DFT results

compound  symmetry  system  functional  remark  result
TeMoO6  -  sheet  GGA-PBEsol  doubtful  WF 8.3 eV
Cu2Sc2S3Se  C2, #5  at a pressure of 1.5 GPa  r2SCANh  -  calculated bandgap energy 2.0 eV